Calculated properties

CF4 adsorbate on the clean (110) surface of tantalum, coverage 0.81 per nm², intact by r²SCAN+rVV10 (remark: the program warned about an electronic state) => total Bader charge summed over the adsorbate atoms, net of nuclear charge -0.06 e, ΔWF on adsorption -0.11 eV
Hf(NMe2)4 adsorbed on bare monoclinic WO3(001), coverage 0.92 per nm², intact by r²SCAN+rVV10 (remark: the gap nearly closes, so it's sensitive to the cell and method) => total Bader charge summed over the adsorbate atoms, net of nuclear charge 0.67 e, adsorption-induced vacuum level shift -1.84 eV, absolute value of the Hirshfeld magnetic moment on the adsorbate 0.49 Bohr magnetons
atomic Al adsorbed on Mo(110) by rev-vdW-DF2 => q_Bader(ads) 0.47 e, ΔΦ_ads at an area of 1.12 nm² per adsorbate -0.17 eV, top harmonic vibrational frequency of the adsorbed species 281 cm^-1
CF4 on clean anatase TiO2(101), coverage 0.86 per nm², intact by r²SCAN+rVV10 => total Bader charge summed over the adsorbate atoms, net of nuclear charge -0.01 e, adsorption-induced vacuum level shift -0.22 eV
H adatom on Rh(111) precovered with 6.0 NH per nm², 1.01 nm² cell by rev-vdW-DF2 => q_Bader(ads) -0.15 e, adsorption-induced work function shift Δφ -0.03 eV, top harmonic vibrational frequency of the adsorbed species 1161 cm^-1
CoCp(CO)2 adsorbed on Co/Si-terminated CoSi(100) precovered with 20.5 Co per nm², 1.56 nm² cell by rev-vdW-DF2 (remark: a pose with a barely broken bond is lower; an adsorbed state may be short-lived; it may split as it lands) => q_Bader(ads) -1.24 e, adsorption-induced work function shift Δφ -0.26 eV, top harmonic vibrational frequency of the adsorbed species 3091 cm^-1
TiCl4 adsorbed on bare 4H-SiC(11-20), coverage 0.93 per nm², intact by r²SCAN+rVV10 => total Bader charge summed over the adsorbate atoms, net of nuclear charge -0.54 e, adsorption-induced vacuum level shift -0.06 eV
EtSH adsorbed on bare monoclinic HfO2(-111), coverage 0.76 per nm², intact by r²SCAN+rVV10 (remark: at best metastable, as a reacted form is lower in r2SCAN+rVV10) => total Bader charge summed over the adsorbate atoms, net of nuclear charge 0.04 e, adsorption-induced vacuum level shift -0.34 eV
ZnMe2 adsorbed on Ru(0001), with a full layer of H in fcc hollows, coverage 0.99 per nm², intact by r²SCAN+rVV10 => total Bader charge summed over the adsorbate atoms, net of nuclear charge -0.01 e, ΔWF on adsorption -0.03 eV
SiH3/α-Al2O3(0001) (clean surface), coverage 0.73 per nm², intact by r²SCAN+rVV10 (remark: at best metastable, as a reacted form is lower in r2SCAN+rVV10) => total Bader charge summed over the adsorbate atoms, net of nuclear charge 0.84 e, adsorption-induced vacuum level shift 0.54 eV, absolute value of the Hirshfeld magnetic moment on the adsorbate 0.04 Bohr magnetons
Al(dmap) adsorbed on Ni(111), dmap: 1-dimethylamino-2-propoxide by rev-vdW-DF2 => q_Bader(ads) 1.10 e, ΔΦ_ads at an area of 0.85 nm² per adsorbate -1.78 eV, top harmonic vibrational frequency of the adsorbed species 3028 cm^-1
acetylacetone (enol) adsorbed on dried amorphous SiO2, with strained, exposed Si and 1.4 free OH per nm², coverage 0.69 per nm², intact by r²SCAN+rVV10 (remark: one small patch, and a learned potential made the glass; the surface is metastable, as it has a lower form; at best metastable, as a reacted form is lower in r2SCAN+rVV10) => total Bader charge summed over the adsorbate atoms, net of nuclear charge 0.00 e, adsorption-induced vacuum level shift -0.71 eV